Simulation summary

r2SCAN meta-GGA predicts that LaPtGaSi2 (I4mm) has a density of 8.03 g/cm³, a cohesive energy of 5.24 eV/atom and a states at Fermi level of 0.333 per eV per atom.

r2SCAN+U gives Rb4Co3O8 (P-4) a density of 4.10 g/cm³, an energy above competing phases of 176 meV/atom and a states at Fermi level of 0.32 per eV per atom.

In experiments on UNi2 (C14, P63/mmc), the density is 13.46 g/cm³. r2SCAN meta-GGA gives UNi2 (Fd-3m) a density of 13.67 g/cm³, an energy above competing phases of 55 meV/atom, a cohesive energy of 5.13 eV/atom and a states at Fermi level of 0.74 per eV per atom.

GGA-PBE predicts that EuGd2Se4 (I-42d) has a density of 7.40 g/cm³, an energy above competing phases of -4 meV/atom and a cohesive energy of 4.77 eV/atom.

r2SCAN meta-GGA gives La3Cu4Pb4 (Immm) a density of 9.45 g/cm³, an energy above competing phases of 51 meV/atom, a cohesive energy of 3.95 eV/atom and a states at Fermi level of 0.27 per eV per atom.

r2SCAN meta-GGA predicts that Rb2TcF6 (P-3m1) has a density of 4.31 g/cm³, an energy above competing phases of -67 meV/atom and a cohesive energy of 4.32 eV/atom.

r2SCAN+rVV10 predicts that K2NiRuH6 (Fm-3m) has a density of 4.06 g/cm³ and a cohesive energy of 2.80 eV/atom.

r2SCAN+U predicts that Cs2CdCoO4 (P2_1/m) has a density of 5.43 g/cm³ and an energy above competing phases of 37 meV/atom.

GGA-PBE gives NiCrO4 (Cmcm) a density of 4.12 g/cm³, an energy above competing phases of -66 meV/atom and a cohesive energy of 5.01 eV/atom.

r2SCAN+U gives CoBrF (I2_12_12_1) a density of 3.34 g/cm³ and an energy above competing phases of 130 meV/atom.

GGA-PBE predicts that ScAg2Al (Fm-3m) has a density of 6.62 g/cm³, an energy above competing phases of -18 meV/atom, a cohesive energy of 3.49 eV/atom and a states at Fermi level of 0.41 per eV per atom.

When KVO3 (Pbcm) is measured, the density is 2.848 g/cm³ (orthorhombic, calculated from measured cell, X-ray density). GGA-PBE gives potassium vanadium trioxide (Pbcm) a density of 2.73 g/cm³, an energy above competing phases of 8 meV/atom and a cohesive energy of 5.49 eV/atom.